Task: estimate the r2SCAN+rVV10 result for SiH2Cl2 adsorbed on bare RuAl(110) (coverage 1.00 per nm², intact) (remark: at best metastable, as a reacted form is lower in r2SCAN+rVV10).
Answer: closest bonding distance of adsorbate Cl to surface Ru 2.61 angstrom, largest change in Si-Cl bond length on adsorption 0.020 angstrom and largest change in Si-H bond length on adsorption 0.001 angstrom

Q: What does r2SCAN+rVV10 give for BCl3 on a (2×2)-O overlayer at hcp hollows on Ru(0001), θ_O = 1/4 ML (coverage 0.99 per nm², intact) (remark: at best metastable, as a reacted form is lower in r2SCAN+rVV10)?
A: The closest bonding distance of adsorbate Cl to surface Ru is 2.52 angstrom, the closest bonding distance of adsorbate B to surface Ru is 2.17 angstrom and the largest change in B-Cl bond length on adsorption is 0.247 angstrom.

Task: estimate the r2SCAN+rVV10 result for Si(nPr)Cl3 adsorbed on bare RuO2(110) (coverage 0.85 per nm², intact) (remark: the slab's magnetism is unchecked; the slab's magnetism is probably much exaggerated; at best metastable, as a reacted form is lower in r2SCAN+rVV10).
Answer: closest bonding distance of adsorbate Cl to surface Ru 2.59 angstrom, largest change in Si-Cl bond length on adsorption 0.052 angstrom, largest change in C-H bond length on adsorption 0.014 angstrom and largest change in C–C bond distance upon adsorption 0.011 angstrom